When the reaction Mo(NtBu)2(NMe2)* + H2 → MoH(NtBu)2* + HNMe2 on methylated amorphous SiO2 (a model of SiOCH), with 2.8 Si-CH3 and 1.4 OH per nm², carrying the product of O-H* + Mo(NtBu)2(NMe2)2 → O-Mo(NtBu)2(NMe2)* + HNMe2 (1.45 nm² cell) is calculated with r2SCAN+rVV10 (remark: one patch of a glass that a learned potential made; the reference surface relaxed to a lower form; the slab may have a lower form), the Mo–H bond length of the newly formed bond in the product is 1.70 angstrom. We ran r2SCAN meta-GGA on Si replacing W at the coincidence heterointerface of the tetragonal polymorph of WSi2, (110) face, and the Ti-terminated (111) face of TiN (most stable site, one antisite atom per 0.71 nm², matched at 4:9 surface cells, rotated by 0.2°, TiN strained by 1.2% and 0.4%) (remark: an idealized interface, with no sites tried inside the TiN) and found that its shortest Si-Si bond length at the antisite atom is 2.35 angstrom, its shortest Si-Ti interatomic distance around the antisite is 2.58 angstrom, its shortest Si-W interatomic distance around the antisite is 2.88 angstrom, its QTAIM charge of the Si antisite atom is -0.46 e, its Si antisite Hirshfeld magnetic moment is 0.00 μB and its Voronoi volume of the Si antisite is 14.3 Å3. When a Ga atom (bonded to 4 O; 2.69 Å from the defect) at interstitial H (charge -1; as H on metal; nearest metals Ga at 1.8 Å, In at 1.9 Å, Ga at 2.7 Å, Zn at 3.0 Å and In at 3.1 Å) in amorphous form of InGaZnO4 is calculated with r2SCAN meta-GGA (remark: such values missed their lab check; a learned potential made the glass; usually not the lowest form at this charge; the sign means little, as η is near 1), the ⁷¹Ga NMR quadrupolar coupling parameter C_Q is 19.0 MHz and the EFG asymmetry parameter η is 0.91. We ran r2SCAN+rVV10 on Ta(NMe2)5 adsorbed on bare CoSi2(111), ending in a Si-Co-Si trilayer (coverage 0.91 per nm², intact) (remark: at best metastable, as a reacted form is lower in r2SCAN+rVV10) and found that its adsorbate charge state from Bader charge analysis (net charge, electron gain negative) is -0.11 e and its ΔΦ_ads is -2.12 eV. We ran HSE06-D3(BJ)//r2SCAN+rVV10 with a CCSD(T) cluster correction on the etch step (*N)2(*NH)GeF + HCl(g) → (*N)2GeClF···*NH2 (HCl adding across the Ge-N back bond (to *NH); Ge in place of the reacting Si atom) on β-Si3N4(0001) with a mixed termination of 6.0 NH2 nm⁻² and 6.0 NH nm⁻² (1.50 nm² cell) (remark: not checked against measurements; a proton is already shared or passed in the adsorbed state) and found that its pre-reaction adsorption energy (negative = favorable) is -0.83 eV. We ran ωB97X-D3(BJ) on gaseous Hmmp⁺ (doublet, cation of: 1-methoxy-2-methyl-2-propanol) and found that its vibrational zero-point energy is 4.580 eV. When the gas-phase dissociative ionization e⁻ + NbF5(NH3) → NbF4(NH3) + F⁺ + 2 e⁻ is calculated with r2SCAN-D4//ωB97X-D3(BJ) (remark: not checked against measurements), the thermochemical threshold at 0 K is 23.23 eV. When the aqueous cleavage of the Si-O bond of Si(CH2NH2)(OH)2-OSiH3 (a cluster model of a low-k film or a silane's monolayer) by water (helped by H3PO4) (3 further explicit waters, etchant at 1 mol/L, associative path) is calculated with ωB97M-V/C-PCM//B3LYP-D4 (remark: this method missed its lab check; the change with temperature is unreliable), the log₁₀(k_TST/s⁻¹) per bond (80 °C, [etchant] = 1 M) is 5.0 and the log₁₀(k_TST/s⁻¹) per bond (160 °C, [etchant] = 1 M) is 6.2. We ran r2SCAN+rVV10 on monoclinic (P21/c) HfO2 with La on 3.12% of the cation sites and Nb on 3.12% of the cation sites (stress-free, one quasi-random Hf30LaNbO64 cell) (remark: not checked against measurements) and found that its average high-frequency dielectric constant ε∞ is 4.65. We ran HISS on N_O in a-Ga2O3 (remark: a learned potential made the glass; not checked against measurements, and a related check on crystals missed) and found that its standard deviation over sites of the reaction energy for filling the O vacancy from ½N2 (charge 0 when empty, -1 when filled, Fermi level at the CBM) is 0.45 eV and its standard deviation over sites of the reaction energy for filling the O vacancy from ½N2 (charge +2 when empty, -1 when filled, Fermi level at the CBM) is 0.81 eV. We ran DFT (PBEsol) on polar orthorhombic (Pca2_1) Hf0.5Zr0.5O2, La on 12.5% of cation sites, Ce on 6.25% of cation sites, compensating O vacancies on 3.12% of O sites (stress-free, one quasi-random Hf13Zr13La4Ce2O62 cell, single domain, axis 1 the long one and 3 along the polarization as counted from fluorite) (remark: not checked against measurements; the polar phase is strongly distorted) and found that its 33 component of the piezoelectric stress tensor e is -0.65 C m⁻², its 31 component of the piezoelectric stress tensor e is -0.48 C m⁻², its 32 component of the piezoelectric stress tensor e is -0.74 C m⁻², its 15 component of the piezoelectric stress tensor e is 0.15 C m⁻² and its 24 component of the piezoelectric stress tensor e is 0.48 C m⁻². When an O vacancy with added F near the interface of Al2O3 on GaN(0001) (0.8 Å into the amorphous Al2O3 from interface 1, the Ga face, (0001), of GaN against Al2O3) is calculated with HSE06 hybrid DFT (remark: one site in one model; a lower structure may be missing; not checked against measurements), the Eb vs. free F atom (EF = EV of GaN, positive when bound) is 4.24 eV and the Eb vs. free F atom (EF = Ev + Eg/2 in GaN, > 0 if bound) is 5.84 eV.